formula & system & theory & magnetic moment within the F's atomic spheres (at 64.09 fs) [μB] & magnetic moment within the F's atomic spheres (at 81.53 fs) [μB] \\
\hline
rearranged form of fluorinated wurtzite ZnO(10-10), with F & recoil ejection of F from the surface, kick along the outward normal to the F atom, which has 3 F-Zn bonds to the surface and lies 1.93 Å below the highest atom, 1.34 nm² cell at 0 K, one trajectory after a recoil of 7.238 eV & r²SCAN molecular dynamics & 0.52 & 0.59 \\